Simulation summary

crystal  space group  method  volume [Å³ per atom]
AsPu  Fm-3m  BEEF-vdW  25.9